reconstructed clean β-Si₃N₄(0001) surface after adsorption of 4.0 Cl/nm², removal of one surface atom as SiCl4(g), A = 1.50 nm² per surface cell by rev-vdW-DF2//r2SCAN+rVV10 (remark: not checked against measurements; a rebuilt layer, which a real surface needn't reach; an upper bound) -> minimum removal energy over the sites sampled, any ligands coming from the surface 7.83 eV
AlN(0001) (0.75 ML OH and 0.25 ML H₂O filling the Al top sites) + 8.0 HCl adsorbed per nm², removal of one surface atom as NH3(g), A = 1.00 nm² per surface cell by HSE06//r2SCAN+rVV10 (remark: not checked against measurements; a rebuilt layer, which a real surface needn't reach; an upper bound; the polar slab has an unscreened field; the starting surface has a lower form) -> minimum removal energy over the sites sampled, any ligands coming from the surface 1.06 eV
O-covered cubic TaN(100) at a coverage of 10.4 O atoms/nm², starting from the clean surface, removal of one surface atom as TaO2(g), A = 0.77 nm² per surface cell by RPBE//r2SCAN+rVV10 (remark: not checked against measurements; a lower structure may exist; a rebuilt layer, which a real surface needn't reach; an upper bound; r2SCAN+rVV10's magnetism here may be an artefact; the slab may be too thin; the starting surface has a lower form) -> minimum removal energy over the sites sampled, any ligands coming from the surface 6.91 eV
Ge(100)-(2×1), with one OH and one H on each dimer, and every OH on the same side of the row, after replacing 3.1 OH per nm² by Cl, removal of one surface atom as GeCl(g), 1.28 nm² cell by HSE06//r2SCAN+rVV10 (remark: not checked against measurements; an upper bound) -> minimum removal energy over the sites sampled, any ligands coming from the surface 4.83 eV
Br-covered Ir(100) at a coverage of 13.6 Br atoms/nm², starting from the clean surface, removal of one surface atom as IrBr3(g), A = 1.18 nm² per surface cell by r2SCAN+rVV10 (remark: not checked against measurements; a rebuilt layer, which a real surface needn't reach; an upper bound) -> minimum removal energy over the sites sampled, any ligands coming from the surface 3.32 eV
initially bare Si(111), with adatoms and rest atoms (2×2), after adsorbing 11.7 I per nm², removal of one surface atom as SiI4(g), 1.53 nm² cell by RPBE//r2SCAN+rVV10 (remark: not checked against measurements; a rebuilt layer, which a real surface needn't reach; an upper bound) -> minimum removal energy over the sites sampled, any ligands coming from the surface -0.41 eV
initially bare 4H-SiC(11-20), after adsorbing 7.5 S per nm², removal of one surface atom as SiS(g), 1.07 nm² cell by r2SCAN+rVV10 (remark: not checked against measurements; an upper bound) -> minimum removal energy over the sites sampled, any ligands coming from the surface 5.91 eV
initially clean InP(110) after adsorption of 10.9 I atoms per nm², removal of one surface atom as PI3(g), A = 1.47 nm² per surface cell by RPBE//r2SCAN+rVV10 (remark: not checked against measurements; a rebuilt layer, which a real surface needn't reach; an upper bound) -> minimum removal energy over the sites sampled, any ligands coming from the surface -0.77 eV
(101) surface of anatase TiO₂, initially clean, following adsorption of 7.8 HCl nm⁻², removal of one surface atom as H2O(g), A = 1.16 nm² per surface cell by r2SCAN+rVV10 (remark: not checked against measurements; a rebuilt layer, which a real surface needn't reach; an upper bound) -> minimum removal energy over the sites sampled, any ligands coming from the surface 0.68 eV